First-principles data

r2SCAN+rVV10 run on Al2SbAs [R3m, no. 160], (10-11)-oriented surface finished: surface energy σ = 0.93 J m-2
r2SCAN+rVV10 run on PaOI3 [C2/m] finished: mass density = 6.08 g/cc, decomposition energy (negative if stable) = -32 meV atom⁻¹, E_coh = 4.71 eV per atom
r2SCAN+rVV10 run on alpha-PbO2 [Pbcn, no. 60], (110)-oriented surface, alternative termination finished: surface energy σ = 1.20 J m-2
r2SCAN run on VFe5CoPd [P4/mmm, no. 123] finished: ΔHf = -0.10 eV per atom
r2SCAN+rVV10 run on WMoTe4 [Pmmn] finished: mass density = 8.51 g/cc, decomposition energy (negative if stable) = 14 meV atom⁻¹, E_coh = 4.27 eV per atom
r2SCAN run on MnTiO4 [Cmmm, no. 65], neutral oxygen vacancy defect, O-rich finished: defect formation enthalpy ΔHf = 2.73 eV
r2SCAN run on Al4SnO8 [C2/m, no. 12] finished: mass density = 4.37 g/cc, decomposition energy (negative if stable) = 93 meV atom⁻¹, E_coh = 5.99 eV per atom
r2SCAN run on KU2Pt4 [Immm] finished: shear modulus of elasticity = 32 GPa, Young's modulus = 87 GPa
r2SCAN run on LaZr2N3 [P6_3/mmc, no. 194] finished: particle elongation (Gibbs–Wulff construction) = 1.07, flatness of the Wulff construction = 1, relative area of the most exposed facet family in the Wulff construction = 44 %, surface energy weighted by Wulff facet area fractions = 1.61 J m-2, formation energy of a 5 nm nanoparticle = -1.637 eV per atom, sphericity of the Wulff shape = 0.95
r2SCAN+rVV10 run on BaTeS3 [P2_1/m, no. 11] finished: ΔHf = -1.08 eV per atom
r2SCAN run on Sr3Ga2Ge4O14 [P321, no. 150] finished: mass density = 5.08 g/cc, decomposition energy (negative if stable) = -3 meV atom⁻¹, E_coh = 5.19 eV per atom
r2SCAN run on Pd3Bi [Pmma, no. 51] finished: mass density = 12.69 g/cc, decomposition energy (negative if stable) = -2 meV atom⁻¹, E_coh = 3.89 eV per atom, density of states at the Fermi energy = 0.43 per eV per atom